Computed values

crystal & space group & case & functional & remark & result & experimental value \\
\hline
InSnBr$_3$ & R3c, no. 161 & (11$\bar{2}$0) face, 15.9 Å thin film & DFT (r2SCAN) & - & computed E$_g$^dir 2.240 eV & - \\
RbScTe2 & R-3m & (11-20) surface, 8.5 Å film & HISS & - & computed E$_g$^dir 2.457 eV & - \\
Cs$_2$PbBr$_4$ & C2/m, no. 12 & - & HISS+SOC & - & computed E$_g$^dir 3.659 eV; direction-averaged hole mass m$_h$ (harmonic mean) 1.874 m_e & - \\
SrCaSb & I4/mmm, no. 139 & (100) face, 4.8 Å thin film & hybrid DFT (HSE06) & - & computed E$_g$^dir 0.765 eV & - \\
SrSnTeO$_6$ & P312, no. 149 & (11$\bar{2}$0) face, 5.3 Å thin film & hybrid DFT (HSE06) & - & computed E$_g$^dir 3.725 eV & - \\
Pb5Se3Te2 & Immm & - & HISS+SOC & - & computed E$_g$^dir 0.180 eV & - \\
KNa$_2$VSe$_4$ & - & (100) film, ≈11-Å-thick layer, indices in the ordered crystal's lattice basis & hybrid DFT (HSE06) & - & computed E$_g$^dir 1.904 eV & - \\
scheelite-type barium molybdate & I4$_1$/a, no. 88 & (001) face, 12.6 Å thin film & HISS & - & computed E$_g$^dir 6.354 eV & bulk BaMoO4 (scheelite, I41/a): optical gap = 4.3 eV (powder, solid-state synthesis at 900 C, crystallite size 154 nm, UV-Vis absorption) \\
K$_2$NaTiOF$_5$ & I4mm, no. 107 & - & HSE12s & - & computed E$_g$^dir 6.669 eV & - \\
Pb$_2$SnS$_2$Te & P$\bar{3}$m1, no. 164 & (10$\bar{1}$0) face, 11.1 Å thin film & hybrid DFT (HSE06) & doubtful: the cell's symmetry or starting geometry may have kept it from a lower structure & computed E$_g$^dir 1.265 eV & - \\
InAlSb2 & R3m & (11-20) surface, 6.7 Å film & HSE06@PBE & - & computed E$_g$^dir 0.897 eV & - \\
Sr$_2$SnS$_3$ & C2/c, no. 15 & (001) face, 15.9 Å thin film & HSEsol & - & computed E$_g$^dir 2.482 eV & - \\